{"compound": "LuBiO3", "space_group": "R3c, No. 161", "method": "rVV10", "cell volume per atom [Å³/atom]": 15}
{"compound": "SrBi2S6", "space_group": "P-31m, No. 162", "system": "[1-100] axis strained uniaxially by +1%", "method": "DFT-r2SCAN", "cell parameter a [angstrom]": 6.716, "lattice constant c [angstrom]": 6.556, "ρ_calc [g/cm³]": 4.564, "nearest-neighbor distance averaged over all atoms [angstrom]": 2.665, "shortest S–neighbor distance in the first coordination shell [angstrom]": 2.615, "distance from S to its farthest first-shell neighbor [angstrom]": 2.630}